A Ga atom (bonded to 5 O and 1 H; to 5 O without the defect; 1.73 Å from the defect) at interstitial H (charge -1; as H on metal; nearest metals Ga at 1.5 Å, Ga at 1.7 Å, Ga at 2.9 Å, In at 3.0 Å and In at 3.3 Å) in amorphous In-Ga-O with In:Ga = 1:1 was studied in DFT (r2SCAN) (remark: such values missed their lab check; a learned potential made the glass; usually not the lowest form at this charge), where its quadrupole coupling C_Q of ⁷¹Ga equals -9.7 MHz and its field-gradient asymmetry η equals 0.54.
A Ga atom (bonded to 5 O; 3.77 Å from the defect) at an O vacancy holding two H (charge 0; as two H on metals; the missing O was bonded to 3 Ga; nearest metals Ga at 1.8 Å, Ga at 2.1 Å, Ga at 2.2 Å, Ga at 3.1 Å and Zn at 3.4 Å) in amorphous Ga-Zn-O with Ga:Zn = 5:1 was studied in DFT (r2SCAN) (remark: such values missed their lab check; a learned potential made the glass), where its quadrupole coupling C_Q of ⁷¹Ga equals -20.8 MHz and its field-gradient asymmetry η equals 0.50.
A Ga atom (bonded to 4 O; 3.00 Å from the defect) (the lower in coupling of 2 such) at interstitial H (charge -1; as a hydroxyl; nearest metals Zn at 2.2 Å, Zn at 2.4 Å, Ga at 2.5 Å, Ga at 3.0 Å and Ga at 3.0 Å) in amorphous Ga-Zn-O with Ga:Zn = 1:1 was studied in DFT (r2SCAN) (remark: such values missed their lab check; a learned potential made the glass; metals trap two of the electrons; includes a lasting rearrangement of the glass), where its quadrupole coupling C_Q of ⁷¹Ga equals 14.1 MHz and its field-gradient asymmetry η equals 0.47.
A Ga atom (bonded to 5 O at 1.87 to 2.06 Å) in amorphous In-Ga-O with In:Ga = 1:2 (non-defective cell, melt-quench realization 5) was studied in LAK on r2SCAN geometries (remark: such values missed their lab check; a learned potential made the glass), where its quadrupole coupling C_Q of ⁷¹Ga equals -11.1 MHz.
A Ga atom (bonded to 5 O at 1.84 to 2.05 Å) in amorphous In-Ga oxide (In:Ga = 1:5) (defect-free, quenched sample 3) was studied in r2SCAN with semicore states (remark: such values missed their lab check; a learned potential made the glass), where its quadrupole coupling C_Q of ⁷¹Ga equals -21.4 MHz.
A Ga atom (bonded to 4 O; 3.47 Å from the defect) at an O vacancy with one H 4.0 Å away (charge -1; as H on metal; the missing O was bonded to 1 Ga and 2 Zn; the metals nearest to the vacant site are Zn at 1.4 Å, Zn at 1.7 Å, Ga at 2.1 Å, Ga at 3.1 Å and Zn at 3.2 Å) in amorphous Ga-Zn-O with Ga:Zn = 1:2 was studied in LAK on r2SCAN geometries (remark: such values missed their lab check; a learned potential made the glass; metals trap two of the electrons, and in HSE06 such forms are almost never as stable as charge +1), where its quadrupole coupling C_Q of ⁷¹Ga equals 15.9 MHz.
Within DFT (r2SCAN), a Ga atom (neighbours O at 1.84, 1.86 and 1.89 Å; H at 1.56 Å; nearest metal Ga at 2.78 Å; 1.56 Å from the defect) at an O vacancy holding one H (charge -1; as H on metal; the missing O was bonded to 3 Ga; nearest metals Ga at 1.2 Å, Ga at 1.8 Å, Ga at 2.8 Å, Ga at 2.9 Å and Zn at 3.5 Å) in amorphous Ga-Zn-O with Ga:Zn = 2:1 (remark: such values missed their lab check; a learned potential made the glass; metals trap two of the electrons) is found to have a quadrupole coupling C_Q of ⁷¹Ga of 25.0 MHz and a field-gradient asymmetry η of 0.63.
A Ga atom (bonded to 4 O; to 5 O without the defect; 2.88 Å from the defect) at interstitial H (charge -1; as a hydroxyl; nearest metals Zn at 2.4 Å, Ga at 2.5 Å, In at 2.6 Å, Zn at 2.7 Å and Zn at 2.7 Å) in amorphous In-Ga-Zn oxide (In:Ga:Zn = 1:4:1) was studied in LAK on r2SCAN geometries (remark: such values missed their lab check; a learned potential made the glass; it may ionize in a larger cell; metals trap two of the electrons, and in HSE06 such forms are almost never as stable as charge +1), where its quadrupole coupling C_Q of ⁷¹Ga equals -29.6 MHz.